First-principles data

Within the Bethe-Salpeter equation (on r2SCAN's bands), BaTeO3 (P2_1/m) is found to have a binding energy of the lowest singlet exciton by the Bethe-Salpeter equation of 0.838 eV, a height of the first bright exciton above the lowest singlet of 0.000 meV, a separation of the lowest singlet from the first that isn't dark of 0.000 meV, a total oscillator strength of the first bright exciton of 0.77 per nm³, a best-polarised oscillator strength of the first bright exciton of 2.3 per nm³ and a height of the lowest singlet exciton above the lowest triplet of 492.3 meV. Li3PO2S2 (P2_1/c) (gap: G0W0) was studied in the Bethe-Salpeter equation (on r2SCAN's bands), where its binding energy of the lowest singlet exciton by the Bethe-Salpeter equation equals 1.160 eV, its height of the first bright exciton above the lowest singlet equals 40 meV, its separation of the lowest singlet from the first that isn't dark equals 25 meV, its total oscillator strength of the first bright exciton equals 0.16 per nm³, its best-polarised oscillator strength of the first bright exciton equals 0.5 per nm³ and its height of the lowest singlet exciton above the lowest triplet equals 533.4 meV.